DFT results

dipolar dissociation (DD) channel e⁻ + GaClI → Cl⁻ + [GaI]⁺ + e⁻ (gas phase)
functional: CCSD(T)//ωB97X-D3(BJ)
remark: not checked against measurements
thermochemical threshold Eth(0 K): 7.71 eV

gas-phase dissociative ionization e⁻ + SnF(dmamp) → Sn(dmamp) + F⁺ + 2 e⁻, dmamp: 1-dimethylamino-2-methyl-2-propoxo
functional: r2SCAN-D4//ωB97X-D3(BJ)
remark: not checked against measurements
thermochemical threshold Eth(0 K): 23.02 eV

the gas-phase dissociative ionization e⁻ + InFI → InF⁺ + I + 2 e⁻
functional: CCSD(T)//ωB97X-D3(BJ)
remark: not checked against measurements
thermochemical threshold Eth(0 K): 10.70 eV

the gas-phase dissociative electron attachment e⁻ + RuMeF → RuMe + F⁻
functional: CCSD(T)//ωB97X-D3(BJ)
remark: not checked against measurements
thermochemical threshold Eth(0 K): 1.34 eV